Computed values

At the r2SCAN+U level, FeVAsO6 (P42nm, no. 102) shows an electric field gradient Vzz at Fe of -1.81 ×10²¹ V/m², a (Vxx − Vyy)/Vzz at the Fe site of 0.94, an electric field gradient Vzz at V of 8.91 ×10²¹ V/m², a (Vxx − Vyy)/Vzz at the V site of 0.18, a size of the V NMR quadrupolar coupling CQ of 11.2 MHz and a V NQR frequency ν_NQR (highest line) of 2.39 MHz.

At the r2SCAN+rVV10 level, Y3AsTe3 (P63/m) shows an electric field gradient Vzz at Y of -2.60 ×10²¹ V/m², a (Vxx − Vyy)/Vzz at the Y site of 0.96, an electric field gradient Vzz at As of 4.47 ×10²¹ V/m², a (Vxx − Vyy)/Vzz at the As site of 0.00, a size of the As NMR quadrupolar coupling CQ of 33.6 MHz and an As NQR frequency ν_NQR (highest line) of 16.8 MHz.

At the r2SCAN level, YbCo2Si2 (I4/mmm, no. 139) shows an electric field gradient Vzz at Co of -3.04 ×10²¹ V/m², a (Vxx − Vyy)/Vzz at the Co site of 0.00, a size of the Co NMR quadrupolar coupling CQ of 30.8 MHz, a Co NQR frequency ν_NQR (highest line) of 6.61 MHz, an electric field gradient Vzz at Si of 2.05 ×10²¹ V/m² and a (Vxx − Vyy)/Vzz at the Si site of 0.00.

At the r2SCAN+rVV10 level, CsNbBr3Cl3 (R3m, no. 160) shows an electric field gradient Vzz at Cs of -0.92 ×10²¹ V/m², a (Vxx − Vyy)/Vzz at the Cs site of 0.00, a size of the Cs NMR quadrupolar coupling CQ of 0.076 MHz, a Cs NQR frequency ν_NQR (highest line) of 0.016 MHz, an electric field gradient Vzz at Nb of -0.112 ×10²¹ V/m² and a (Vxx − Vyy)/Vzz at the Nb site of 0.00.

According to r2SCAN, LaScMoO6 (P312) has an electric field gradient Vzz at La of -3.73 ×10²¹ V/m², a (Vxx − Vyy)/Vzz at the La site of 0.00, a size of the La NMR quadrupolar coupling CQ of 18.6 MHz, a La NQR frequency ν_NQR (highest line) of 3.98 MHz, an electric field gradient Vzz at Sc of 1.08 ×10²¹ V/m² and a (Vxx − Vyy)/Vzz at the Sc site of 0.00.

At the r2SCAN level, Mo3B2 (Immm) shows an electric field gradient Vzz at B of 0.38 ×10²¹ V/m², a (Vxx − Vyy)/Vzz at the B site of 0.05, a size of the B NMR quadrupolar coupling CQ of 0.372 MHz and a B NQR frequency ν_NQR (highest line) of 0.186 MHz.

At the r2SCAN+rVV10 level, ordered Mg0.75Hg0.25Po (P-43m, no. 215) shows an electric field gradient Vzz at Mg of -0.155 ×10²¹ V/m², a (Vxx − Vyy)/Vzz at the Mg site of 0.00, a size of the Mg NMR quadrupolar coupling CQ of 0.745 MHz, a Mg NQR frequency ν_NQR (highest line) of 0.224 MHz, an electric field gradient Vzz at Hg of 0.00 ×10²¹ V/m² and an electric field gradient Vzz at Po of 39.2 ×10²¹ V/m².

According to r2SCAN+rVV10, C28H16Cu2FeN12 (P-1) has an electric field gradient Vzz at Fe of 3.06 ×10²¹ V/m², a (Vxx − Vyy)/Vzz at the Fe site of 0.87, an electric field gradient Vzz at Cu of 9.80 ×10²¹ V/m², a (Vxx − Vyy)/Vzz at the Cu site of 0.67, a size of the Cu NMR quadrupolar coupling CQ of 52.1 MHz and a Cu NQR frequency ν_NQR (highest line) of 28.0 MHz.